First-principles data

crystal; space group; functional; mobility of holes at 600 K by AMSET [cm²/(V s)]; peak power factor with holes at 600 K by AMSET [μW/(cm K²)]; Seebeck coefficient with 10¹⁹ holes per cm³ at 600 K by AMSET [μV/K]; peak figure of merit with holes at 600 K for an assumed lattice; mobility of holes at 600 K by AMSET along the second-best axis [cm²/(V s)]; rate at which polar phonons scatter holes in the pure crystal at 600 K [per ps]
CuPt-ordered GaAlAs2; R3m; AMSET without the carriers' screening of phonons (r2SCAN's bands fitted to HSE06's, with spin-orbit coupling); 87; 30.7; 375; 0.98; 93; 35.0
Sr2CuGaO3S; P4/nmm; AMSET without the carriers' screening of phonons (r2SCAN's bands fitted to HSE06's, with spin-orbit coupling); 3; 3.0; 434; 0.17; 5; 378.4
Cd4TeSe3; P-43m; AMSET without the carriers' screening of phonons (r2SCAN's bands fitted to HSE06's, with spin-orbit coupling); 14; 9.0; 399; 0.40; 14; 161.6
stannite-type CZSiS; -; AMSET without the carriers' screening of phonons (r2SCAN's bands fitted to HSE06's, with spin-orbit coupling); 12; 17.1; 470; 0.57; 12; 133.9